Crystal	Symmetry	System	Functional	Theoretical band gap [eV]
InAl3Se4	P6_3mc, #186	keeping the InAl3Te4 lattice	PBEsol+D3(BJ)	0.50